Computed values

Calculations on the (11-20) surface of In3NAs2 (P3m1) (4.0 Å film) with r²SCAN+D3(BJ) yield an E<sub>vac</sub> − E<sub>CBM</sub> of 3.72 eV.

Calculations on a (1 0 0)-oriented surface of Al<sub>3</sub>P<sub>2</sub>As (Imm2) (7.8 Å thick film) with PBE+D3(BJ) yield an E<sub>vac</sub> − E<sub>CBM</sub> of 4.35 eV.

Calculations on a (1 0 0)-oriented surface of ordered Ga<sub>0.4</sub>Al<sub>0.6</sub>As (Imm2) (6.1 Å thick film) with DFT (LDA) yield an E<sub>vac</sub> − E<sub>CBM</sub> of 5.12 eV.

Calculations on a two-dimensional structure of ordered W<sub>0.5</sub>Mo<sub>0.5</sub>S<sub>2</sub> (Pmmn) (layer number N = 1) with r²SCAN+rVV10 yield an E<sub>vac</sub> − E<sub>CBM</sub> of 4.20 eV.

Calculations on the (11-20) surface of La2WO6 (R-3) (9.6 Å film) with DFT (PBE) yield an E<sub>vac</sub> − E<sub>CBM</sub> of 2.82 eV.

With HSE06@PBE, we obtain for a (11-20)-oriented surface of ordered CdS<sub>0.5</sub>Se<sub>0.5</sub> (R3m) (8.6 Å thick film) an E<sub>vac</sub> − E<sub>CBM</sub> of 4.21 eV.

With DFT (LDA), we obtain for the (100) surface of Na3AsSe4 (P-421c) (18.6 Å film) an E<sub>vac</sub> − E<sub>CBM</sub> of 5.03 eV.

Calculations on a (10-10)-oriented surface of CdPbTe<sub>2</sub> (R-3m) (7.8 Å thick film) with DFT (PBE) yield an E<sub>vac</sub> − E<sub>CBM</sub> of 4.11 eV.

Calculations on a (1 0 0)-oriented surface of CdSrSbF (P4/nmm) (8.9 Å thick film) with RPBE yield an E<sub>vac</sub> − E<sub>CBM</sub> of 1.98 eV.

Calculations on a sheet of SnPtS2Se2 (C2/m) (3 layers) with DFT (LDA) yield an E<sub>vac</sub> − E<sub>CBM</sub> of 5.20 eV.

With hybrid DFT (HSE06), we obtain for a two-dimensional structure of SnHfS<sub>2</sub>Se<sub>2</sub> (Pm) (2-layer-thick film) (remark: doubtful: the step to a band edge, which was taken from another method's bands, may not hold here) an E<sub>vac</sub> − E<sub>CBM</sub> of 6.25 eV.

With DFT (PBEsol), we obtain for a (1 0 0)-oriented surface of TiWO<sub>4</sub> (Pmn2<sub>1</sub>) (5.7 Å thick film) an E<sub>vac</sub> − E<sub>CBM</sub> of 3.93 eV.